{"compound": "Ba3HfTi2O9", "space_group": "P-3m1", "method": "DFT (PBE)", "mean electronic relative permittivity": 5.873, "long-wavelength refractive index (mean over directions)": 2.423, "birefringence (extraordinary less ordinary index)": -0.010}
{"compound": "ScIn2Al3N6", "space_group": "P3m1", "method": "DFT (PBE)", "remark": "doubtful", "mean electronic relative permittivity": 6.310}
{"compound": "HfZrTi2O8", "space_group": "P2", "method": "DFT (PBEsol)", "mean electronic relative permittivity": 5.357, "long-wavelength refractive index (mean over directions)": 2.314}
{"compound": "GeSi3O8", "space_group": "Immm", "method": "DFT (PBE)", "mean electronic relative permittivity": 3.684, "long-wavelength refractive index (mean over directions)": 1.919}
{"compound": "TlInV2O6", "space_group": "R3", "method": "DFT (PBEsol)", "mean electronic relative permittivity": 3.718}
{"compound": "Ga4Al2PN5", "space_group": "C2", "method": "r2SCAN meta-GGA", "mean electronic relative permittivity": 6.003, "long-wavelength refractive index (mean over directions)": 2.450}
{"compound": "Hf2ZrTiO8", "space_group": "P2", "method": "DFT (PBE)", "mean electronic relative permittivity": 4.739, "long-wavelength refractive index (mean over directions)": 2.177}
{"compound": "MgZn3S4", "space_group": "P-43m", "method": "DFT (PBE)", "mean electronic relative permittivity": 5.389, "long-wavelength refractive index (mean over directions)": 2.321, "birefringence (extraordinary less ordinary index)": 0.000}
{"compound": "CaMg2AsN", "space_group": "C2/m", "method": "r2SCAN meta-GGA", "remark": "doubtful", "mean electronic relative permittivity": 6.192, "long-wavelength refractive index (mean over directions)": 2.488}
{"compound": "zinc-blende BeS", "space_group": "F-43m", "method": "DFT (PBE)", "mean electronic relative permittivity": 5.245, "long-wavelength refractive index (mean over directions)": 2.290, "birefringence (extraordinary less ordinary index)": 0.000}
{"compound": "NaSr2O6Cl", "space_group": "Fm-3m", "method": "DFT (PBEsol)", "remark": "doubtful", "mean electronic relative permittivity": 3.693}
{"compound": "Li3PS4", "space_group": "I-42m", "method": "r2SCAN meta-GGA", "mean electronic relative permittivity": 3.918, "long-wavelength refractive index (mean over directions)": 1.980, "birefringence (extraordinary less ordinary index)": 0.042}
{"compound": "In2Al2P3As", "space_group": "Pmm2", "method": "r2SCAN meta-GGA", "mean electronic relative permittivity": 8.691, "long-wavelength refractive index (mean over directions)": 2.948}
{"compound": "HfTi3O8", "space_group": "Amm2", "method": "DFT (PBEsol)", "mean electronic relative permittivity": 5.996, "long-wavelength refractive index (mean over directions)": 2.449}
{"compound": "CsRbH2", "space_group": "P4/mmm", "method": "DFT (PBEsol)", "mean electronic relative permittivity": 3.126}
{"compound": "K4Br3Cl", "space_group": "Pm-3m", "method": "DFT (PBEsol)", "mean electronic relative permittivity": 2.555, "long-wavelength refractive index (mean over directions)": 1.599, "birefringence (extraordinary less ordinary index)": 0.000}